DFT results

Task: estimate the WC result for Lu2Sn2O7 (space group Fd-3m) (remark: doubtful: it includes the strain energy of another functional's geometry).
Answer: formation energy -2.69 eV/atom

Task: estimate the hybrid DFT (HSE06) result for a (001)-oriented surface of Ag4Au (space group I4/mmm) (slab thickness = 10.3 Å).
Answer: work function φ 4.05 eV

Task: estimate the TM result for a (100)-oriented surface of Ba2PSbSn (space group P21/m) (slab thickness = 14.7 Å) (remark: doubtful: it includes the strain energy of another functional's geometry).
Answer: surface energy σ 0.34 J m⁻²

Q: What does BEEF-vdW give for AgHg3Pd3 (space group C2/m)?
A: The formation energy is -0.05 eV/atom.

Task: estimate the HSE12 result for the (110) surface of La2AuCu (space group Pmn21) (7.9 Å film).
Answer: work function φ 2.89 eV

Task: estimate the DFT (r2SCAN) result for the neutral Ge_W defect (next to 3 Ge and 7 Si) in Ge2Si8VW4 (space group Fmm2) (45-atom supercell).
Answer: average nearest-neighbor outward relaxation at the defect site 0.073 angstrom and maximum host-atom displacement 0.203 angstrom

Q: What does DFT (PBEsol) give for the Cd_Al defect in AlLiO2 (space group I41/amd) (1/10 substitution)?
A: The substitutional energy is 7.89 eV.

Q: What does hybrid DFT (HSE06) give for the neutral V_Mg defect in HgMgS2 (space group I-42d) (40-atom cell, chemical potentials of the pure elements) (remark: doubtful: it includes the strain energy of another functional's geometry)?
A: The formation energy is 6.62 eV.

Q: What does DFT (r2SCAN) give for the neutral V_O defect (site 1 of 2) in Cr2O8SrY (space group I-4m2) (36-atom cell, chemical potentials of the pure elements) (remark: doubtful: it includes the strain energy of another functional's geometry)?
A: The formation energy is 3.94 eV.

Task: estimate the DFT (r2SCAN) result for Hf3ZrIr4Sb4 (space group P-42m).
Answer: D(E) averaged from about 0.4 eV below to about 0.4 eV above EF 0.241 states/eV per atom, shear modulus (VRH average) 67.92 GPa, isotropic Young's modulus in the Voigt–Reuss–Hill (VRH) scheme 177.6 GPa, elastic modulus C11 254.4 GPa, elastic modulus C12 105.5 GPa and elastic modulus C13 104.8 GPa

Q: What does DFT (r2SCAN) give for a (100)-oriented surface of GeYZr (space group I4/mmm) (slab thickness = 8.2 Å)?
A: The D(E) averaged from about 0.2 eV below to about 0.2 eV above EF is 1.177 states/eV per atom.

Task: estimate the r2SCAN+rVV10 result for Ge substituting for O (site 1 of 3) in alpha-MoO3 (space group Pnma) (4.17% Ge) (remark: doubtful: the moment doesn't fit the electron count, so bands are partly filled on this k-mesh).
Answer: net magnetic moment of the simulation cell (spin only) 0.998 Bohr magnetons and largest atomic spin magnetic moment 0.262 Bohr magnetons

Task: estimate the AM05 result for a neutral V vacancy in ZrTi2VN4 (space group F222) (32-atom cell, from the pure elements) (remark: doubtful: it includes the strain energy of another functional's geometry).
Answer: formation energy 1.44 eV

Task: estimate the DFT (r2SCAN) result for an isolated sheet of HfSe6TaZr.
Answer: cell parameter a 6.383 angstrom and geometric thickness (center to center of the outermost atoms) 3.178 angstrom

Q: What does DFT-LDA give for Rh substituting for Ti in AlB2-type TiB2 (space group P6/mmm) (1 in 8) (remark: doubtful: it includes the strain energy of another functional's geometry)?
A: The substitutional energy is 4.23 eV.

Q: What does DFT (r2SCAN) give for Cl substituting for O (4-fold site) in orthorhombic LaTiO3 (space group Pnma) (1 in 24)?
A: The D(E) averaged from about 0.4 eV below to about 0.4 eV above EF is 0.509 states/eV per atom.

Task: estimate the HSE06+D3(BJ) result for the neutral V_Ca defect in Ca2CdI6 (space group C2/m) (27-atom supercell).
Answer: computed largest gap near EF 2.092 eV, computed highest occupied to lowest unoccupied eigenvalue gap 1.118 eV, net magnetic moment of the simulation cell (spin only) 2 Bohr magnetons and largest atomic spin magnetic moment 0.335 Bohr magnetons

Task: estimate the r2SCAN+rVV10 result for a sheet of WSnS2Se2 (space group Cm) (2 layers).
Answer: D(E) averaged from about 0.2 eV below to about 0.2 eV above EF 0.301 states/eV per atom

Task: estimate the r2SCAN+rVV10 result for the Co_Ni defect (site 1 of 2) in Mg2Ni3O8 (space group C2/m) (1/6 substitution).
Answer: net magnetic moment of the simulation cell (spin only) 1 Bohr magnetons and largest atomic spin magnetic moment 0.848 Bohr magnetons

Q: What does PET-MAD-S 1.6 (machine-learned potential) give for the (10-11) surface of Sr4S3 (space group R-3m) (3.6 Å film)?
A: The surface energy σ is 0.71 J m⁻².

Task: estimate the DFT (PBEsol) result for a (11-20)-oriented surface of BaCl4Sr (space group R-3m) (slab thickness = 7.5 Å).
Answer: ionisation energy 5.95 eV

Task: estimate the DFT (r2SCAN) result for a (100)-oriented surface of ClO3ScSr2 (space group P4/nmm) (slab thickness = 10.2 Å).
Answer: ionisation energy 4.54 eV

Q: What does DFT (PBEsol) give for the neutral V_In defect in Al2BInN4 (space group P-42m) (32-atom supercell)?
A: The net magnetic moment of the simulation cell (spin only) is 3 Bohr magnetons and the largest atomic spin magnetic moment is 0.425 Bohr magnetons.

Task: estimate the hybrid DFT (HSE06) result for AuCuIn6La2 (space group Amm2).
Answer: D(E) averaged from about 0.4 eV below to about 0.4 eV above EF 0.277 states/eV per atom, shear modulus (VRH average) 31.00 GPa, isotropic Young's modulus in the Voigt–Reuss–Hill (VRH) scheme 80.87 GPa, Γ-point frequency of the computational cell's topmost phonon branch 218.5 cm^-1, isotropic Poisson ratio (VRH) 0.304 and longitudinal sound speed in the polycrystalline material 3.660 km/s